First-principles data

S substituting for Al at the Σ5 (210)[001] symmetric tilt grain boundary in CsCl-type NiAl, substituting for Al 2.1 Å from the boundary plane, one solute atom per 0.73 nm² / r²SCAN (remark: not checked against measurements) / segregation energy relative to a substitutional site in bulk NiAl (negative = favorable segregation) -0.72 eV
Cl substituting for Al at the coincidence interface of NiAl(110) with O-terminated α-quartz SiO2(0001), substituting for Al 0.8 Å from the interface plane, one solute atom per 1.74 nm², matched at 15:8 surface cells, rotated by 30°, SiO2 strained by 2.9% and 0.8% / r²SCAN (remark: not checked against measurements; an idealized interface, with no sites tried inside the SiO2; the partner has distorted; the solute has traded sites with a host atom; the solute relaxes over 1 Å off that site) / segregation energy relative to a substitutional site in bulk NiAl (negative = favorable segregation) -4.68 eV
S replacing Ni at the coincidence heterointerface of NiAl(110) and the Si-terminated (111) face of 3C-SiC, interfacial solute density of one atom per 1.16 nm², 10:14 surface cells in coincidence at 10.9°, SiC side strained by 1.4% and -0.6% / r²SCAN (remark: not checked against measurements; an idealized interface, with no sites tried inside the SiC) / minimum segregation energy over all sites, relative to a substitutional site in bulk NiAl (negative if bound) -2.49 eV